DFT results

Q: What does r2SCAN on r2SCAN+rVV10 geometries give for an N atom (in C2H6N; bonded to 2 C, and to Si of the surface) of the adsorbed product of the step Ti(NMe2)4 → Ti(NMe2)3* + NMe2* on bare Si(100) in the p(2×2) buckled-dimer reconstruction (coverage 0.85 per nm²) (remark: the product may have lower forms)?
A: The Bader charge on N in the ground state is -1.54 e, the q$_{Bader}$(N) with the core hole (hole charge included) is -1.35 e and the Bader electrons gained by the adsorbate upon core-hole creation (overestimates the charge transfer) is 0.20.

Task: estimate the r²SCAN result for a vacancy–nitrogen defect pair ($\mathrm{V_{P}}$–$\mathrm{N_{P}}$) in zinc-blende InP (F$\bar{4}$3m) (charge +1, atom: N with 4 In at 2.18 to 2.28 Å, part of the defect).
Answer: ground-state Bader charge of N -1.26 e

Task: estimate the r2SCAN on r2SCAN+rVV10 geometries result for an N atom (in C7H12NOZr; bonded to 2 C and Zr, and to Ga of the surface) of the adsorbed product of the step O-Zr(C5H5)(NMe2)2* + H2O → O-Zr(C5H5)(NMe2)(OH)* + HNMe2 (earlier: ZrCp(NMe2)3 binds at O-H and loses NMe2 as HNMe2) on a-InGaZnO$_{4}$ functionalized with OH at 6.9 groups/nm² (coverage 0.86 per nm²) (remark: one small patch, and a learned potential made the glass; the surface is metastable, as it has a lower form; the product may have lower forms).
Answer: Bader charge on N in the ground state -1.27 e, q$_{Bader}$(N) with the core hole (hole charge included) -1.20 e and Bader electrons gained by the adsorbate upon core-hole creation (overestimates the charge transfer) 0.27

Task: estimate the r2SCAN on r2SCAN+rVV10 geometries result for an N atom (in C4H12N, which has no bond to the surface; bonded to 2 H and 2 C; donating 2 H bonds to O) of reacted HNEt2 (turned into C4H12N (with H from the slab, with no bond to the surface)) on α-quartz SiO2(0001) with 9.7 geminal silanols per nm² (coverage 0.70 per nm²) (remark: other products may be lower).
Answer: Bader charge on N in the ground state -1.18 e, q$_{Bader}$(N) with the core hole (hole charge included) -1.22 e and Bader electrons gained by the adsorbate upon core-hole creation (overestimates the charge transfer) 0.13

Task: estimate the r2SCAN on r2SCAN+rVV10 geometries result for an N atom (in C2H6N; bonded to 2 C, and to Ir of the surface) of the adsorbed product of the step Ta(NMe2)5 → Ta(NMe2)4* + NMe2* on bare Ir(111) (coverage 0.98 per nm²) (remark: the product may have lower forms).
Answer: Bader charge on N in the ground state -1.07 e, q$_{Bader}$(N) with the core hole (hole charge included) -1.12 e and Bader electrons gained by the adsorbate upon core-hole creation (overestimates the charge transfer) 0.81

Task: estimate the r2SCAN on r2SCAN+rVV10 geometries result for an N atom (in C8H25HfN4; bonded to 2 C and Hf; one of 2 alike) of reacted Hf(NMe2)4 (turned into C8H26HfN4O (with H2O from the slab, on Ge and O)) on Ge(100)-2×1 surface saturated with H–Ge–Ge–OH dimers, all oriented the same way within a row (coverage 0.78 per nm²) (remark: other products may be lower).
Answer: Bader charge on N in the ground state -1.29 e, q$_{Bader}$(N) with the core hole (hole charge included) -1.19 e, Bader electrons gained by the adsorbate upon core-hole creation (overestimates the charge transfer) 0.19 and full span of initial-state N 1s XPS shifts within the set of like atoms (highest − lowest) 0.15 eV

Q: What does r2SCAN on r2SCAN+rVV10 geometries give for an N atom (in C6H19AlN3; bonded to 2 C and Al) of reacted Al(NMe2)3 (turned into C6H19AlN3 (with H from the slab, on Hf and O)) on a-HfO$_{2}$ functionalized with OH at 6.7 groups/nm² (coverage 0.84 per nm²) (remark: one small patch, and a learned potential made the glass; other products may be lower)?
A: The Bader charge on N in the ground state is -1.50 e, the q$_{Bader}$(N) with the core hole (hole charge included) is -1.30 e and the Bader electrons gained by the adsorbate upon core-hole creation (overestimates the charge transfer) is 0.10.

Q: What does r2SCAN on r2SCAN+rVV10 geometries give for an N atom (in FN; bonded to F, and to 4 Cu of the surface) of reacted NF3 (split into FN (on Cu) and 2 × F (on Cu)) on bare Cu(100) surface (coverage 0.99 per nm²) (remark: other products may be lower)?
A: The Bader charge on N in the ground state is -0.55 e, the q$_{Bader}$(N) with the core hole (hole charge included) is -0.60 e and the Bader electrons gained by the adsorbate upon core-hole creation (overestimates the charge transfer) is 0.93.

Task: estimate the r2SCAN on r2SCAN+rVV10 geometries result for an N atom (bonded to 2 C, and to Pd of the surface) of intact adsorbed pyridine on bare Pd(111) surface (coverage 0.95 per nm²).
Answer: Bader charge on N in the ground state -1.17 e, q$_{Bader}$(N) with the core hole (hole charge included) -1.18 e and Bader electrons gained by the adsorbate upon core-hole creation (overestimates the charge transfer) 0.82

Task: estimate the r2SCAN on r2SCAN+rVV10 geometries result for an N atom (bonded to H and 2 C, and to Zn of the surface; donating an H bond to O) of intact adsorbed HNMe2 on hydroxylated wurtzite ZnO(0001) with a bridging OH density of 5.6 × 10¹⁴ cm⁻² (coverage 0.92 per nm²) (remark: the slab has an unscreened polarization field; a bond of the surface opens).
Answer: Bader charge on N in the ground state -1.24 e, q$_{Bader}$(N) with the core hole (hole charge included) -1.23 e and Bader electrons gained by the adsorbate upon core-hole creation (overestimates the charge transfer) 0.23

Task: estimate the r2SCAN on r2SCAN+rVV10 geometries result for an N atom (bonded to 3 Si) of intact adsorbed trisilylamine on clean (0001) surface of β-Si$_{3}$N$_{4}$ (coverage 0.67 per nm²) (remark: the surface is metastable, as it has a lower form; at best metastable, as a reacted form is lower).
Answer: Bader charge on N in the ground state -2.28 e, q$_{Bader}$(N) with the core hole (hole charge included) -1.73 e and Bader electrons gained by the adsorbate upon core-hole creation (overestimates the charge transfer) 0.30

Q: What does r²SCAN give for B on Al's site next to Li on Al's site in wurtzite AlN (P63mc) (charge -2)?
A: The Bader atomic charge at a single N site (distance to defect centre: 1.0 Å) is -2.31 e, the ⟨q$_{Bader}$⟩ over 2 N atoms at 2.3 Å from the defect centre is -2.33 e, the ⟨q$_{Bader}$⟩ over 2 Al atoms at 2.5 Å from the defect centre is 2.39 e, the ⟨q$_{Bader}$⟩ over 2 N atoms at 2.6 Å from the defect centre is -2.35 e, the ⟨q$_{Bader}$⟩ over 2 Al atoms at 2.6 Å from the defect centre is 2.39 e and the Bader atomic charge at a single N site (distance to defect centre: 3.1 Å) is -2.32 e.

Task: estimate the r2SCAN on r2SCAN+rVV10 geometries result for an N atom (in C7H11NZr; bonded to 2 C and Zr; accepting an H bond from O) of the adsorbed product of the step O-H* + O-Zr(C5H5)(NMe2)2* → (O)2Zr(C5H5)(NMe2)* + HNMe2 (earlier: ZrCp(NMe2)3 binds at O-H and loses NMe2 as HNMe2) on (0001)-oriented hexagonal La$_{2}$O$_{3}$ with a hydroxylated surface carrying 10.0 OH sites per nm² (coverage 0.83 per nm²) (remark: one of several forms of this termination; the surface is metastable, as it has a lower form; the product may have lower forms; a little less sure, as it converged slowly).
Answer: q$_{Bader}$(N) with the core hole (hole charge included) -1.21 e and Bader electrons gained by the adsorbate upon core-hole creation (overestimates the charge transfer) 0.20

Task: estimate the r2SCAN on r2SCAN+rVV10 geometries result for an N atom (bonded to 3 F, and to W of the surface) of intact adsorbed NF3 on bare W(110) surface (coverage 0.88 per nm²) (remark: at best metastable, as a reacted form is lower).
Answer: Bader charge on N in the ground state 0.70 e, q$_{Bader}$(N) with the core hole (hole charge included) 0.25 e and Bader electrons gained by the adsorbate upon core-hole creation (overestimates the charge transfer) 1.06

Q: What does r²SCAN give for Ge on Y's site next to N on O's site in cubic Y2O3 (Ia-3) (charge -2, on the Y site with 6 O at 2.28 Å, atom: N with 1 Ge at 1.86 Å and 3 Y at 2.28 to 2.36 Å, part of the defect)?
A: The ground-state Bader charge of N is -1.81 e.

Task: estimate the r²SCAN result for a hydrogen–nitrogen defect pair ($\mathrm{H_{i}}$–$\mathrm{N_{Se}}$) in cubic ZnSe (charge 0, atom: N with 1 H at 1.03 Å and 3 Zn at 1.98 to 1.99 Å, part of the defect).
Answer: ground-state Bader charge of N -1.36 e